DFT results

At the DFT (PBEsol) level, BaMg2Si2 (space group I4/mmm) shows an electronic DOS in a window of about ±0.2 eV centered on the Fermi energy of 0.318 states/eV per atom. At the v2-sregTM level, a NbTi5C6(010) slab (space group C2/m) (13.8 Å thick film) shows an electronic DOS in a window of about ±0.2 eV centered on the Fermi energy of 0.302 states/eV per atom. At the DFT (PBEsol) level, TiRh2Al (space group I4/mmm) shows an electronic DOS in a window of about ±0.2 eV centered on the Fermi energy of 0.349 states/eV per atom, a mean carrier speed at the Fermi energy of 5.149 10⁵ m/s, a GH of 98.13 GPa, an E_Hill of 255.7 GPa, an elastic tensor component C11 of 315.9 GPa and an elastic tensor component C12 of 160.2 GPa. At the r²SCAN+D3(BJ) level, an Ag2CuSn(100) slab (space group Pmmn) (9.2 Å thick film) (remark: doubtful) shows an electronic DOS in a window of about ±0.2 eV centered on the Fermi energy of 0.299 states/eV per atom. According to WC, a FeAl6Ge2(10-10) slab (space group P-62m) (5.8 Å thick film) has an electronic DOS in a window of about ±0.2 eV centered on the Fermi energy of 0.357 states/eV per atom. At the DFT (LDA) level, an Ir8Al(001) slab (space group I4/mmm) (7.7 Å thick film) shows an electronic DOS in a window of about ±0.2 eV centered on the Fermi energy of 1.253 states/eV per atom. According to vdW-DF-C09, a WPtNi(110) slab (space group I4mm) (3.8 Å thick film) has an electronic DOS in a window of about ±0.2 eV centered on the Fermi energy of 1.064 states/eV per atom. According to BEEF-vdW, a Ti2NbGe2(100) slab (space group P4/mbm) (13.6 Å thick film) has an electronic DOS in a window of about ±0.2 eV centered on the Fermi energy of 0.829 states/eV per atom. At the DFT (r2SCAN) level, a La3P2(11-20) slab (space group R-3m) (8.3 Å thick film) shows an electronic DOS in a window of about ±0.2 eV centered on the Fermi energy of 0.825 states/eV per atom. According to hybrid DFT (HSE06), an Ag4SnSb(110) slab (space group P4/mmm) (10.5 Å thick film) has an electronic DOS in a window of about ±0.2 eV centered on the Fermi energy of 0.209 states/eV per atom. According to hybrid DFT (HSE06), a MnFeAl2(110) slab (space group Cmcm) (8.1 Å thick film) has an electronic DOS in a window of about ±0.2 eV centered on the Fermi energy of 0.296 states/eV per atom, a spin polarisation in the vicinity of the Fermi level of -10.83 % and a largest single-site spin moment (m_max) of 3.810 μB. At the r²SCAN+SOC level, V4MoIr5 (space group P4/mmm) shows an electronic DOS in a window of about ±0.2 eV centered on the Fermi energy of 0.960 states/eV per atom.